1. beta-gallium(III) oxide, Re incorporated on the Ga sublattice (Re_Ga), charge +3, spin 1/2, on the Ga site with 6 O at a mean 2.00 Å, about Cs symmetry, nucleus: Ga with 4 O at 1.80 to 1.99 Å, 3.44 Å from the atom with the most spin: DD-PBE0 on HSE06 geometries quadrupole coupling eQVzz/h of ⁶⁹Ga 52.0 MHz, net spin on the atom (in its Voronoi cell) 0.000 electrons
2. α-Al2O3 [R-3c], Ga on Al's site next to Y on Al's site, charge +1, spin 1/2, about C1 symmetry, nucleus: Ga with 5 O at 1.84 to 2.10 Å, part of the defect, 2.44 Å from the atom with the most spin: DD-PBE0 on HSE06 geometries quadrupole coupling eQVzz/h of ⁶⁹Ga 26.6 MHz, net spin on the atom (in its Voronoi cell) -0.003 electrons
3. wurtzite gallium nitride [P63mc], N-Mn pair (N_i–Mn_Ga), charge 0, spin 5/2, about C1 symmetry, nucleus: Ga with 4 N at 1.85 to 1.92 Å, 3.62 Å from the atom with the most spin: r2SCAN on HSE06 geometries (remark: a state with opposed spins is lower; not HSE06's ground state) quadrupole coupling eQVzz/h of ⁶⁹Ga 23.2 MHz, net spin on the atom (in its Voronoi cell) -0.011 electrons